Calculated properties

uncovered (0001) face of ruthenium, surface Ru atom (bonded to 9 Ru, and to Si of the adsorbate; level with the adsorbate-free surface's top heavy atom) beside reacted SiCl4 (split into Cl3Si (on Ru) and Cl (on Ru)), adsorbate coverage of 0.99 per nm² by PBEsol ΔSCF on r²SCAN+rVV10 geometries (remark: its lab check passed, but had no case like this; other products may be lower) => Fermi-referenced Ru 3d5/2 XPS binding energy calibrated to a single measured peak 279.61 eV, ΔBE(Ru 3d5/2) vs. the substrate peak -0.38 eV
bare RuAl (110) substrate, surface Ru atom (bonded to 6 Al and 4 Ru, and to Cl of the adsorbate; 0.1 Å above the adsorbate-free surface's top heavy atom; one of 2 alike) beside reacted SiH3Cl (split into SiH (on Ru), 2 × H (on Ru) and Cl (on Al and Ru)), adsorbate coverage of 1.00 per nm² by r²SCAN ΔSCF on r²SCAN+rVV10 geometries (remark: its lab check passed, but had no case like this; its calibration, in a metal, may not carry over; other products may be lower) => Fermi-referenced Ru 3d5/2 XPS binding energy calibrated to a single measured peak 278.66 eV